Simulation summary

Ba2ScLiO4 (P4/mmm)
functional: r²SCAN+D3(BJ)-ATM
average electron effective mass: 0.59 m_e

cubic BaSi2
functional: r²SCAN+D4
calculated VBM–CBM gap: 0.2 eV
experiment: BaSi2 (orthorhombic): band gap = 1.3 eV (polycrystal, resistivity vs temperature)

KGdPo2 (P63/mmc)
functional: hybrid DFT (HSE06)
average electron effective mass: 0.45 m_e

HfScAu8Zn2 (P-1)
functional: DFT (r2SCAN)
density of states within about 0.4 eV of the Fermi energy: 0.327 states/eV per atom
highest phonon frequency at q = 0 for the cell used in the calculation: 230.2 1/cm
alloy formation enthalpy from the C2/m parent compounds HfAu4Zn and ScAu4Zn: -3.139 meV per atom

ZrSeTe (C2/m), -1.6% uniaxial deformation along [100]
functional: rVV10
cell volume per atom: 29 Å^3/atom

Hf2MnFeRu4 (I4/mmm)
functional: DFT-LDA
total magnetic moment per atom: 0.8 μB per atom

CuAlCl4 (I-4)
functional: PET-MAD-S 1.6 (machine-learned potential)
remark: without LO-TO splitting
ω_max(Γ): 471 1/cm

Rb5AgO2Te (P4/mmm)
functional: GAM
remark: doubtful
hole effective mass (harmonic mean over directions): 2.056 m_e

Ti3Zn (Pm-3n)
functional: vdW-DF-C09
formation enthalpy: -0.2 eV/atom

MgPtAl5 (P4/mmm)
functional: r²SCAN+rVV10
density of states within about 0.2 eV of the Fermi energy: 0.311 states/eV per atom

Zn2SiO4-III
functional: hybrid DFT (HSE06)
maximum first-shell O–neighbour separation r_max: 1.632 Å

ZnMoO4 (P21/c), biaxially strained by -1% in the (001) plane
functional: DFT (PBEsol)
strain energy Es: 0.318 meV per atom
average in-plane stress (tensile positive): -0.138 GPa

Zr2S (P63/mmc), -0.75% uniaxial deformation along [0001]
functional: PET-OMAD-S (machine-learned potential)
strain energy Es: 0.552 meV per atom
uniaxial stress σ (positive in tension): -1.165 GPa

Sr2AsI (R-3m), -1.5% uniaxial deformation along [1-100]
functional: evGW0@r²SCAN
calculated VBM–CBM gap: 2.6 eV

zinc-blende ZnS (F-43m)
functional: PET-OMAD-S (machine-learned potential)
isotropic average of the lattice thermal conductivity tensor at room temperature: 45.95 W/(m·K)
isotopically pure lattice thermal conductivity κ_pure at room temperature, averaged over x, y and z: 53.91 W/(m·K)
experiment: thermal conductivity = 26.6 W/(m K) (sphalerite)

Bi2Sb4O8Se (P-1), with the lattice vectors of Bi2Sb4O8S
functional: hybrid DFT (HSE06)
calculated VBM–CBM gap: 2.7 eV